* La2MnN3 [Immm], evaluated at temperature T = 300 K: DFT (r2SCAN) cubic forces at classical thermal displacements percent of harmonic 13, four phonon percent of heat carrying phonons scattering 4, tunnelling percent of conductivity 2
* CuSnF6 [C2/c], at 300 K: DFT (r2SCAN) median free path (heat carriers) 12 nm, median speed (heat carriers) 2.1 km/s, median lifetime (heat carriers) 5.4 ps